At the hybrid DFT (HSE06) level, triclinic ordered AlP₀.₅As₀.₅ (No. 1) shows an energy relative to the I-42d ordering of 2.571 meV atom⁻¹. At the r²SCAN0 level, orthorhombic SnZnAs₂ (No. 38) (remark: doubtful: it includes the strain energy of another functional's geometry) shows an energy relative to the I-42d ordering of 56.56 meV atom⁻¹. According to LAK, Mg2STe (P-4m2) (remark: doubtful: it includes the strain energy of another functional's geometry) has an energy relative to the I-42d ordering of 27.92 meV atom⁻¹. At the r²SCAN0 level, InAlBi2 (Amm2) (remark: doubtful: it includes the strain energy of another functional's geometry) shows an energy relative to the I-42d ordering of 8.684 meV atom⁻¹.